| Compound | Space group | Case | Method | net magnetization [Bohr magnetons per atom] |
|---|---|---|---|---|
| MoCrSi₂C₄ | No. 156 | on the lattice of NbMoSi2C4 | DFT (PBEsol) | 0.2 |